We ran HSE06 on Al4NP3 (#38) (at a pressure of 4 GPa) and found that its calculated lowest direct bandgap is 0.449 eV.
When zinc-blende BP (F-43m) (-2.4% uniaxial strain along [001]) is calculated with PBEsol, the elastic strain energy is 6.566 meV per atom and the uniaxial stress (+ tensile, − compressive) is -7.515 GPa.
When hexagonal NbSi2 is calculated with rMS-RPBEl, the DOS near E_F (about ±0.2 eV) is 0.380 states/eV per atom.
We ran PBEsol on SrNb2Si2C (#123) and found that its incompressibility is 137 GPa.
When Ba2AlNbO6 (#225) ([111] axis strained uniaxially by +1.2%) is calculated with DSH, the calculated energy gap is 5.54 eV.
We ran QSGW on ScInGaN3 (P3m1) (at 3 GPa) and found that its calculated lowest direct bandgap is 3.278 eV.
We ran SevenNet-l3i5 (machine-learned potential) on Ca2AlNbO6 (#87) and found that its lowest optical phonon frequency at Γ (imaginary shown as negative) is -113.9 cm-1.
We ran PBEsol on Ta3In (#123) and found that its lowest optical phonon frequency at Γ (imaginary shown as negative) is 110.4 cm-1, its ab-plane electron-phonon resistivity at 300 K is 22.20 μΩ cm, its c-axis electron-phonon resistivity at 300 K is 42.84 μΩ cm, its λ_e-ph is 0.304 and its electronic MFP λ_e (T = 300 K) is 6.572 nm.